Computed values

| Compound | Symmetry | System | Method | Work function [eV] |
|---|---|---|---|---|
| monoclinic NiPdCo | #12 | (100) slab, 21.3 Å thick film | DFT-HSE06 | 4.37 |